Calculated properties

CdSiAsP (Cc, monoclinic), oxygen dopant on an arsenic site
functional: r2SCAN with HSE06 band edges
transition level above valence band (+1/-1): 1.18 eV
transition level below conduction band (+1/-1): 0.64 eV